First-principles data

HSE06 hybrid DFT run on YRuPbSi (P21/m) finished: atomic volume = 21 Å³ per atom
DFT (PBEsol) run on Fe2Pd3Ni7 (Cmmm) finished: atomic volume = 12 Å³ per atom
DFT (PBEsol) run on La2TiN2TeS (I4mm) finished: atomic volume = 19 Å³ per atom
r2SCAN meta-GGA run on Y3LuSc4In4O2 (Amm2) finished: atomic volume = 22 Å³ per atom
r2SCAN meta-GGA run on SrNi2Si2N (I4/mmm) finished: atomic volume = 14 Å³ per atom
PET-OMAD-S (machine-learned potential) run on GaAlNAs (P2221) finished: atomic volume = 16 Å³ per atom
r2SCAN meta-GGA run on InGa3Al2N6 (C2) finished: atomic volume = 12 Å³ per atom
PET-MAD-S 1.6 (machine-learned potential) run on GaAl2B2P2N3 (Cm) finished: atomic volume = 11 Å³ per atom